First-principles data

At the r2SCAN meta-GGA level, LaYO2Se in P21/m, no. 11 shows an elastic constant (C44) of 57.5 GPa, an elastic constant (C55) of 38.9 GPa, an elastic constant (C66) of 13.7 GPa, an elastic constant (C15) of 3.8 GPa, an elastic constant (C25) of 7.5 GPa and an elastic constant (C35) of -7.5 GPa.

At the r2SCAN meta-GGA level, SrLaMnN4 in P21/m, no. 11 shows an elastic constant (C11) of 129 GPa, an elastic constant (C12) of 46.3 GPa, an elastic constant (C13) of 66.8 GPa, an elastic constant (C22) of 129 GPa, an elastic constant (C23) of 49.1 GPa and an elastic constant (C33) of 105 GPa.

At the r2SCAN meta-GGA level, Nb3Ni2Si in Fd-3m shows an elastic constant (C11) of 255 GPa, an elastic constant (C12) of 171 GPa and an elastic constant (C44) of 85.4 GPa.

According to r2SCAN meta-GGA, U3Pt4 in R-3, no. 148 has an elastic constant (C11) of 146 GPa, an elastic constant (C12) of 106 GPa, an elastic constant (C13) of 108 GPa, an elastic constant (C33) of 172 GPa, an elastic constant (C44) of 28.2 GPa and an elastic constant (C14) of 1.3 GPa.